Simulation summary

## transition state of the gas-phase protolysis Ir(MeCp)(cod) + N2H4 → Ir(NH2NH)(cod) + MeCpH, singlet path; MeCpH: 1-methylcyclopentadiene, cod: 1,5-cyclooctadiene
ωB97X-D3(BJ) results
length of the forming H–C bond: 1.22 Å
Mayer's bond order for the nascent hydrogen-carbon bond: 0.67

## reaction CH$_3$OH* → CH$_3$* + OH* on Rh(111) precovered with 1.3 acac per nm², 1.57 nm² cell, acac: acetylacetonate
rev-vdW-DF2 results
C-O separation at the saddle point for the dissociating bond: 1.92 Å
magnitude of the TS imaginary frequency with the slab atoms held fixed: 596 cm-1
transition-state net Bader charge of the adsorbate: -0.10 e
ZPE(TS) − ZPE(reactant state): -0.13 eV

## HfZrO$_4$ (HZO) (Pc), tungsten dopant on a hafnium site (WHf), polar orthorhombic phase, Hf and Zr in alternate (001) planes, charge -1, spin 3/2, about C1 symmetry, nucleus: O with 2 Zr at 2.01 to 2.14 Å and 1 W at 2.06 Å, 2.06 Å from the atom with the most spin
DD-PBE0 on HSE06 geometries results
remark: the sign means little, as η is near 1
oxygen-17 quadrupole coupling constant (QCC): -2.24 MHz

## complexation reaction [Zr(OH)$_4$(H$_2$O)$_2$] + C$_6$H$_6$O ⇌ [Zr(C$_6$H$_5$O)(OH)$_3$(H$_2$O)$_2$] + H$_2$O in aqueous medium, ligand, in any protonation state: phenolate
ωB97M-V/SMD//B3LYP-D4 with 12 explicit outer waters results
remark: not checked against measurements, and ωB97M-V/SMD's mean absolute error on binding constants is 2.5 log units
base-10 logarithm of the equilibrium constant at 25 °C: 3.2
ΔG°_rxn(25 °C): -18.1 kJ mol⁻¹